{"compound": "TiNiSb", "space_group": "F-43m", "method": "PBEsol", "remark": "without LO-TO splitting", "highest zone-center phonon frequency [cm⁻¹]": 227}
{"compound": "gamma-titanium monoaluminide", "space_group": "#123", "system": "pressurized to 2 GPa", "method": "PBEsol", "remark": "without LO-TO splitting", "highest zone-center phonon frequency [cm⁻¹]": 319}